{"compound": "CaPt4P2", "space_group": "P42/mnm", "method": "DFT (r2SCAN)", "Ca 3d projected DOS at the Fermi level (states/eV per Ca atom)": 0.18, "Pt 5d projected DOS at the Fermi level (states/eV per Pt atom)": 0.34, "P 3p projected DOS at the Fermi level (states/eV per P atom)": 0.37}
{"compound": "Sn2SbSe6", "space_group": "C2/m", "method": "r²SCAN+rVV10", "Sn 5s projected DOS at the Fermi level (states/eV per Sn atom)": 0.026, "Sn 5p projected DOS at the Fermi level (states/eV per Sn atom)": 0.011, "Sb 5s projected DOS at the Fermi level (states/eV per Sb atom)": 0.35, "Sb 5p projected DOS at the Fermi level (states/eV per Sb atom)": 0.023, "Se 4p projected DOS at the Fermi level (states/eV per Se atom)": 0.21}
{"compound": "Nb2CuGa3", "space_group": "P63/mmc", "method": "DFT (r2SCAN)", "Nb 4d projected DOS at the Fermi level (states/eV per Nb atom)": 0.45, "Cu 3d projected DOS at the Fermi level (states/eV per Cu atom)": 0.068, "Ga 4s projected DOS at the Fermi level (states/eV per Ga atom)": 0.004, "Ga 4p projected DOS at the Fermi level (states/eV per Ga atom)": 0.067}
{"compound": "CoNi", "space_group": "Cm", "method": "DFT (r2SCAN)", "Co 3d projected DOS at the Fermi level (states/eV per Co atom)": 0.79, "Ni 3d projected DOS at the Fermi level (states/eV per Ni atom)": 0.68}
{"compound": "NiPt6Zn", "space_group": "P4/mmm", "method": "DFT (r2SCAN)", "Ni 3d projected DOS at the Fermi level (states/eV per Ni atom)": 2.16, "Pt 5d projected DOS at the Fermi level (states/eV per Pt atom)": 0.97, "Zn 3d projected DOS at the Fermi level (states/eV per Zn atom)": 0.010}
{"compound": "LaRhSn2", "space_group": "Cmcm", "method": "DFT (r2SCAN)", "La 5d projected DOS at the Fermi level (states/eV per La atom)": 0.40, "La 4f projected DOS at the Fermi level (states/eV per La atom)": 0.069, "Rh 4d projected DOS at the Fermi level (states/eV per Rh atom)": 0.34, "Sn 5s projected DOS at the Fermi level (states/eV per Sn atom)": 0.045, "Sn 5p projected DOS at the Fermi level (states/eV per Sn atom)": 0.21}
{"compound": "Cr6GaAl", "space_group": "Pm-3", "method": "DFT (r2SCAN)", "Cr 3d projected DOS at the Fermi level (states/eV per Cr atom)": 0.34, "Ga 4s projected DOS at the Fermi level (states/eV per Ga atom)": 0.037, "Ga 4p projected DOS at the Fermi level (states/eV per Ga atom)": 0.24, "Al 3p projected DOS at the Fermi level (states/eV per Al atom)": 0.22}
{"compound": "V5CrRu6", "space_group": "Cmmm", "method": "DFT (r2SCAN)", "V 3d projected DOS at the Fermi level (states/eV per V atom)": 1.11, "Cr 3d projected DOS at the Fermi level (states/eV per Cr atom)": 0.80, "Ru 4d projected DOS at the Fermi level (states/eV per Ru atom)": 0.52}